| Compound | Space group | Case | Theory | Remark | Electron effective mass m* [m0] |
|---|---|---|---|---|---|
| tetragonal CdHgTe$_2$ | P-4m2 | - | DFT (r2SCAN) | doubtful: the gap is so narrow that the bands may be inverted | 0.02 |
| Li3TaO4 | Pmn21 | at 5 GPa | DFT (r2SCAN) | - | 1.04 |
| ScInTeS5 | P1 | on the lattice of InGaTeS5 | DFT (PBEsol) | - | 0.98 |
| rhombohedral BSiPN$_4$ | R3 | - | DFT (PBEsol) | - | 1.55 |
| cubic Co$_4$YNaO$_8$ | F-43m | biaxial ε$_∥$ = -2%, (001) plane | DFT (r2SCAN) | doubtful | 1.12 |
| monoclinic C$_6$H$_4$N$_2$Se | P2$_1$/c | at a pressure of 1.5 GPa | SOGGA11 | doubtful | 3.99 |
| C2HgN2 | I-42d | +3% shear strain between [110] and [001] | rev-vdW-DF2 | doubtful: it relaxed to a cell whose proportions differ from the given one's by over 8% | 1.06 |
| C6H8N2O2 | P21/c | at 8 GPa | r2SCAN+D3(BJ) | - | 2.06 |